r²SCAN+rVV10 predicts that rhombohedral RhSiTe3 [R-3, #148] has a formation energy from the elements of -0.32 eV per atom.

r²SCAN+rVV10 predicts that orthorhombic PdBr2 [Pnnm, #58] has a formation energy from the elements of -0.37 eV per atom. Experimentally, PdBr2 (Pnnm) has a formation enthalpy of -104 kJ/mol (PdCl2 type).

DFT-r2SCAN gives rhombohedral Tl3TcO5 [R-3, #148] a formation energy from the elements of -1.11 eV per atom.

DFT-r2SCAN gives RhPtSi [Pnma] a formation energy from the elements of -0.73 eV per atom.

r²SCAN+rVV10 predicts that BaHPO4·H2O [P1] has a formation energy from the elements of -2.14 eV per atom.

DFT-r2SCAN gives monoclinic KCuAu2S2 [C2/m, #12] a formation energy from the elements of -0.52 eV per atom.

DFT-r2SCAN gives hexagonal Gd2Zn6Ge3 [P-62m, #189] a formation energy from the elements of -0.44 eV per atom.

r²SCAN+U gives orthorhombic InVF6 [Imma, #74] a formation energy from the elements of -2.98 eV per atom.

DFT-PBE predicts that orthorhombic NdNiGa [Pnma, #62] (spin-unpolarized) has a formation energy from the elements of -0.56 eV per atom.

r²SCAN+U gives CsCoO2 [Ima2] a formation energy from the elements of -1.37 eV per atom.

DFT-PBE predicts that hexagonal GdNiSb [P63/mmc, #194] has a formation energy from the elements of -0.83 eV per atom.

DFT-r2SCAN gives tetragonal AlCr3N4 [I4/mmm, #139] a formation energy from the elements of -0.99 eV per atom.

DFT-r2SCAN predicts that monoclinic Ti4MoAl4 [P2/m, #10] has a formation energy from the elements of -0.39 eV per atom.

DFT-r2SCAN predicts that hexagonal BaW3O9 [P6/mmm, #191] has a formation energy from the elements of -2.44 eV per atom.

DFT-PBE predicts that HgS [Pa-3] has a formation energy from the elements of -0.06 eV per atom. When HgS (α, P3121) is measured, the formation enthalpy is -58 kJ/mol.

DFT-r2SCAN gives corundum-type Co2O3 a formation energy from the elements of -1.32 eV per atom.

DFT-PBE predicts that AgAlSiO4 [I-4] has a formation energy from the elements of -2.27 eV per atom.

DFT-PBE gives trigonal Au7P10I [P-31m, #162] a formation energy from the elements of -0.17 eV per atom.

r²SCAN+U+rVV10 gives monoclinic Ti2SeBr4 [C2/m, #12] a formation energy from the elements of -1.29 eV per atom.

DFT-r2SCAN gives triclinic Ag2IrO2(AsO4) [P-1, #2] a formation energy from the elements of -0.75 eV per atom.

r²SCAN+rVV10 gives monoclinic La2CI2 [P2/m, #10] a formation energy from the elements of -1.15 eV per atom.

DFT-HSE06 predicts that monoclinic CsYW2O8 [P2/c, #13] has a formation energy from the elements of -2.58 eV per atom.

DFT-r2SCAN predicts that orthorhombic Na2FeO4 [Cmcm, #63] has a formation energy from the elements of -1.47 eV per atom. Experiment gives Na2FeO4 (phase not stated) a formation enthalpy of -251 kcal/mol, or -1.55 eV/atom.

r²SCAN+U predicts that tetragonal Sr2FeTcO6 [I4/m, #87] has a formation energy from the elements of -2.46 eV per atom.